Computed values

3C-SiC (F$\bar{4}$3m) by r2SCAN meta-GGA (remark: doubtful: it includes the strain energy of another functional's geometry) => energy relative to the P63mc (form 1) structure -0.07 meV/atom
wurtzite MgSe (P63mc), +4.5% biaxial strain in the (11-20) plane, other dimensions held by DFT (PBEsol) => energy relative to the unstrained cell 31.06 meV/atom, mean in-plane stress, positive in tension 4.039 GPa
RbK3V2F12 (P-4m2) by PBE+U => lattice constant a 6.175 Å, lattice constant c 8.165 Å
AgCrP2Se6, sheet, +3.6% uniaxial strain in its plane, at right angles to a shortest lattice vector, other dimensions held by DFT-LDA => electron affinity 4.76 eV
tetragonal Cs$_2$Na$_2$PBr (P4mm) by DFT-LDA => theoretical band gap 0.37 eV
tetragonal ordered Na$_{0.8}$Li$_{0.2}$F (I4/mmm) by DFT (PBE) => lattice constant a 3.273 Å, lattice constant c 22.82 Å, density 2.635 g/cm³, mean distance to the nearest neighbour 2.213 Å, shortest distance from Li to its first shell of neighbours 2.108 Å, longest distance from Li to its first shell of neighbours 2.314 Å
cubic CoAl$_3$ (Pm$\bar{3}$m), uniaxial strain ∥ [111]: +1.5% by r2SCAN meta-GGA => density of states within about 0.2 eV of the Fermi level 0.332 states/eV per atom, mean Fermi velocity 5.757 10⁵ m/s, energy relative to the unstrained cell 1.720 meV/atom, uniaxial stress, positive in tension 2.913 GPa
Sn$_3$SSe$_5$, sheet by DFT (PBE) => theoretical smallest direct gap 0.811 eV